DFT results

Task: estimate the r²SCAN+rVV10 result for Mo(CO)6 adsorbed on bare hexagonal La2O3(0001) (coverage 0.83 per nm², intact) (remark: a bond of the surface opens).
Answer: E<sub>def</sub>(surface) 5.81 eV, deformation energy of the adsorbate 3.22 eV, adsorbate-surface interaction energy E<sub>int</sub> at the adsorbed geometry -10.15 eV and nonlocal dispersion contribution to the adsorption energy -0.63 eV

Task: estimate the r²SCAN+rVV10 result for SiH(NMe2)3 adsorbed on amorphous HfO2 with 6.7 F per nm² (coverage 0.84 per nm², intact) (remark: one small patch, and a learned potential made the glass; the surface is metastable, as it has a lower form).
Answer: E<sub>def</sub>(surface) 0.51 eV, deformation energy of the adsorbate 1.06 eV, adsorbate-surface interaction energy E<sub>int</sub> at the adsorbed geometry -3.65 eV and nonlocal dispersion contribution to the adsorption energy -0.87 eV

Q: What does r²SCAN+rVV10 give for RuCp2 adsorbed on hydroxylated α-Al2O3(0001), with 5.1 terminal OH and 5.1 bridging OH per nm² (not dissociated, surface concentration 0.73E14 cm-2) (remark: a bond of the surface opens)?
A: The E<sub>def</sub>(surface) is 0.26 eV, the deformation energy of the adsorbate is 0.06 eV, the adsorbate-surface interaction energy E<sub>int</sub> at the adsorbed geometry is -1.31 eV and the nonlocal dispersion contribution to the adsorption energy is -0.45 eV.

Q: What does r²SCAN+rVV10 give for HCOOH on Si(100)-(2×1) with each dimer atom capped by a single F (not dissociated, surface concentration 0.85E14 cm-2) (remark: at best metastable, as a reacted form is lower in r2SCAN+rVV10)?
A: The E<sub>def</sub>(surface) is 0.05 eV, the deformation energy of the adsorbate is 0.04 eV, the adsorbate-surface interaction energy E<sub>int</sub> at the adsorbed geometry is -0.83 eV, the nonlocal dispersion contribution to the adsorption energy is -0.20 eV, the ΔZPE_ads is 0.05 eV and the highest normal-mode wavenumber of the adsorbate in the harmonic approximation is 3576 cm-1.

Q: What does r²SCAN+rVV10 give for CoCp2 adsorbed on hydroxylated wurtzite ZnO(0001), with 5.6 bridging OH per nm² (not dissociated, surface concentration 0.92E14 cm-2) (remark: the slab has an unscreened polarization field; at best metastable, as a reacted form is lower in r2SCAN+rVV10)?
A: The E<sub>def</sub>(surface) is 0.02 eV, the deformation energy of the adsorbate is 0.00 eV, the adsorbate-surface interaction energy E<sub>int</sub> at the adsorbed geometry is -0.78 eV and the nonlocal dispersion contribution to the adsorption energy is -0.49 eV.

Task: estimate the r²SCAN+rVV10 result for acetylacetone (enol) adsorbed on α-quartz SiO2(10-10) with 7.6 vicinal silanols per nm² (not dissociated, surface concentration 0.76E14 cm-2).
Answer: E<sub>def</sub>(surface) 0.20 eV, deformation energy of the adsorbate 0.04 eV, adsorbate-surface interaction energy E<sub>int</sub> at the adsorbed geometry -1.06 eV and nonlocal dispersion contribution to the adsorption energy -0.32 eV

Task: estimate the r²SCAN+rVV10 result for N2H4 adsorbed on bare GaN(10-10) (coverage 1.01 per nm², intact).
Answer: E<sub>def</sub>(surface) 0.46 eV, deformation energy of the adsorbate 0.48 eV, adsorbate-surface interaction energy E<sub>int</sub> at the adsorbed geometry -3.09 eV, nonlocal dispersion contribution to the adsorption energy -0.26 eV, ΔZPE_ads 0.08 eV and highest normal-mode wavenumber of the adsorbate in the harmonic approximation 3524 cm-1